[r2SCAN+U] orthorhombic Li2NiO2: first-neighbor distance r(Ni–O) = 1.88 Å, first-neighbor distance r(Li–O) = 1.94 Å
[DFT (r2SCAN)] Bi2Ta3S6 (space group P63/mcm): first-neighbor distance r(Ta–S) = 2.46 Å, first-neighbor distance r(Bi–S) = 2.83 Å
[DFT (r2SCAN)] O6Pd3Zn (space group Cmmm): first-neighbor distance r(Pd–O) = 1.95 Å, first-neighbor distance r(Zn–O) = 2.15 Å
[DFT (r2SCAN)] Cu2MgS3SeSi (space group Cm): first-neighbor distance r(Si–S) = 2.15 Å, first-neighbor distance r(Si–Se) = 2.28 Å, first-neighbor distance r(Cu–S) = 2.29 Å, first-neighbor distance r(Mg–S) = 2.46 Å
[r2SCAN+rVV10] SrGaAlSe4 (space group P4/nbm): first-neighbor distance r(Al–Se) = 2.40 Å, first-neighbor distance r(Ga–Se) = 2.42 Å, first-neighbor distance r(Sr–Se) = 3.26 Å
[r2SCAN+rVV10] Sb8S9 (space group R-3m): first-neighbor distance r(Sb–S) = 2.67 Å, NN Sb–Sb separation = 2.83 Å
[DFT (r2SCAN)] Sr2In2O5 (space group C2/m): first-neighbor distance r(In–O) = 2.13 Å, first-neighbor distance r(Sr–O) = 2.45 Å
[DFT (r2SCAN)] CuCoAlSe4 (space group P4122): first-neighbor distance r(Cu–Se) = 2.37 Å, first-neighbor distance r(Co–Se) = 2.39 Å, first-neighbor distance r(Al–Se) = 2.51 Å